3C-SiC in F-43m, Ca on C's site, charge +2, Ca relaxed off the site, no free-carrier scattering by HSE06 (partly with r2SCAN force constants) + T-matrix and Boltzmann transport (remark: the same calculation in r2SCAN missed its lab check on dopants that give free carriers; the defect's scattering is probably a little low; may not be converged in the phonon mesh; rough, as it's largely extrapolated to long waves; from a small supercell, whose images affect the defect strongly) → κL at 300 K with 1 × 10²¹ defects/cm³ 70.9 W/m·K